First-principles data

1. tetragonal Ti₂CuAl in P4/mmm, +0.5% (001) biaxial strain: EAM (force field) total energy per atom referenced to zero strain 0.093 meV/atom, mean in-plane stress (negative in compression) 0.182 GPa
2. LiSbS2 in P4/mmm: r²SCAN+D3(BJ) computed band gap Eg 0.00 eV
3. tetragonal In₄NPAs₂ in I4̄: r2SCAN formation energy from the elements -0.25 eV per atom
4. trigonal InGaAlSb₃ in P3m1, under uniaxial strain of -2% in the [11̄00] direction: PBEsol average lateral strain 0.569 %
5. SnBiSbTe₄, ultrathin sheet, uniaxially strained in-plane by +2%, normal to a shortest lattice vector: LDA IP 5.32 eV
6. FeB-type TiSi, under uniaxial strain of +2% in the [001] direction: PBE lowest zone-center optical phonon frequency (negative if imaginary) 160.3 1/cm
7. orthorhombic NbRu₂IrO₈ in Imm2, 2.5 GPa: r2SCAN average volume per atom 10.8 Å^3/atom
8. Ni3Fe in I4/mmm, +0.75% uniaxial strain along [110]: PBE unit-cell edge length a 3.555 Å, c 7.047 Å, crystal density 8.650 g/cm³, ⟨dNN⟩ 2.503 Å, minimum first-shell distance around Fe 2.503 Å, longest Fe bond length in the first coordination shell 2.523 Å
9. orthorhombic Cu₂FeSnSe₄ in Fmm2, -0.8% (100) biaxial strain: PBE average volume per atom 23.4 Å^3/atom
10. WSeTe, ultrathin sheet, biaxially strained in plane by +0.8%: Stillinger-Weber (force field) (remark: without LO-TO splitting) top zone-centre optical mode 343 1/cm
11. monoclinic ordered Sn₀.₅Ge₀.₅S in Cm, +1.5% (001) biaxial strain: LDA ε⊥ (normal to the (001) plane) -1.354 %
12. rhombohedral HgSnCO in R3m, under +1.8% shear between [11̄00] and [0001]: WC (remark: without LO-TO splitting) top zone-centre optical mode 609 1/cm
13. orthorhombic MnFe₂PdB₂ in Cmm2: SevenNet-l3i5 (machine-learned potential) (remark: without LO-TO splitting) top zone-centre optical mode 551 1/cm
14. orthorhombic Nb₂CAs in Pmc2₁, 4.5 GPa: r2SCAN average volume per atom 15.7 Å^3/atom
15. trigonal ScAl₂BN₄ in P3m1: MACE-MPA-0 (machine-learned potential) average volume per atom 10.4 Å^3/atom
16. hexagonal CsRb₂Ni₂F₉ in P6₃/mmc: PBE+U maximum spin magnetic moment on a single atom 2.290 Bohr magnetons
17. tetragonal ordered Sc₀.₈Al₀.₂N in I4/mmm, 5 GPa: PBE (remark: without LO-TO splitting) top zone-centre optical mode 759 1/cm
18. orthorhombic MgZnSnO₄ in Imma: HSE06@PBE computed band gap Eg 3.34 eV
19. tetragonal Cr₃P in I4̄2m, under biaxial strain of -3% in the (110) plane, other dimensions fixed: PW91 DOS near EF (about ±0.4 eV) 0.938 states/eV per atom
20. hexagonal InGaSSe in P6̄m2, -2% (0001) biaxial strain: PET-MAD-S 1.6+D3(BJ) (machine-learned potential) average volume per atom 24.4 Å^3/atom
21. orthorhombic SrTaNb₂O₆ in Amm2: r2SCAN average volume per atom 12.7 Å^3/atom
22. orthorhombic Cu₂In in Amm2: vdW-DF formation energy from the elements 0.16 eV per atom; vs measured: Cu2In (η, P63/mmc): formation enthalpy = -24 kJ/mol
23. CsLuS2O8 in C2/m, +1.5% biaxial strain in the (100) plane: HSE06 computed band gap Eg 7.21 eV
24. Zn2SnSe2Te in I4/mmm: LDA DOS near EF (about ±0.2 eV) 0.264 states/eV per atom
25. rhombohedral GePb₆C₇ in R3m: rev-vdW-DF2 formation energy from the elements 1.21 eV per atom
26. rhombohedral CsTe₂O₆ in R3̄m, +1% (112̄0) biaxial strain: PBEsol unit-cell edge length a 7.390 Å, c 18.50 Å, crystal density 5.555 g/cm³, ⟨dNN⟩ 2.094 Å, minimum first-shell distance around O 1.929 Å, longest O bond length in the first coordination shell 2.103 Å; vs measured: unstrained CsTe2O6 (R-3m): a = 7.292, c = 18.332 Å
27. orthorhombic Fe₃Co₅ in Pmm2: PET-OMat-S (machine-learned potential) average volume per atom 10.0 Å^3/atom
28. hexagonal Eu₂FeSb₂ in P6₃mc: PBE+U total magnetic moment per atom 0.00 μB/atom
29. HfSiN2O in Cc: r2SCAN electron effective mass m* 0.53 m_0
30. monoclinic ordered Sn₀.₂₅Ge₀.₇₅Se in Cc: r²SCAN+rVV10 electron effective mass m* 0.22 m_0
31. TaMoPt2 in Pmm2: PBEsol+SOC DOS near EF (about ±0.2 eV) 0.500 states/eV per atom, average Fermi velocity 4.732 10⁵ m/s
32. tetragonal ordered SnSe₀.₂Te₀.₈ in I4/mmm: PET-OMAD-S (machine-learned potential) elastic modulus C44 9.25 GPa, Hill-averaged Poisson ratio 0.298, speed of sound (longitudinal, polycrystalline) 3.393 km/s, isotropic aggregate VS 1.821 km/s, Debye temperature derived from elastic moduli 194.6 K